First-principles data

| Formula | Symmetry | System | Functional | Result | expt. |
|---|---|---|---|---|---|
| PtFeCo<sub>5</sub>Ni | Immm | - | EAM (force field) | B<sub>0</sub> 180 GPa | - |
| HfSSe | P3m1 | neutral hydrogen interstitial, 27-atom host supercell | PBE+D3(BJ) | maximum atomic displacement in the host lattice 0.123 Å | - |
| RuCuAg | I4mm | neutral carbon interstitial, 27-site supercell, all Δμ = 0 relative to the elemental phases | PET-OMat-S (machine-learned potential) | ΔE<sub>f</sub> 3.47 eV | - |
| CeHfO<sub>4</sub> | P4/mmm | - | GGA-PBEsol | average volume per atom 11.8 Å3/atom | - |
| Ge3SSeTe | P3m1 | (11-20) surface, 5.9 Å film | HSE | conduction band minimum below the vacuum level 4.02 eV | - |
| 3C-carborundum | F-43m | (1 1 0) face, H-passivated thin film, t = 10.8 Å | PBE+D3(BJ) | calculated E<sub>g</sub>^dir 1.901 eV | bulk SiC (cubic, F-43m): smallest direct gap = 6.0 eV (300 K) |
| yttrium orthoniobate | P2<sub>1</sub> | (1 0 0) face, 15.6-Å-thick slab | PBE0@PBE | calculated bandgap 5.43 eV | bulk YNbO4 (C2/c): band gap = 4.1 eV |
| HfPdAl | F-43m | - | AM05 | density of states within about 0.2 eV of the Fermi energy 1.751 states/eV per atom; Fermi velocity averaged over the Fermi surface 1.567 10⁵ m/s | - |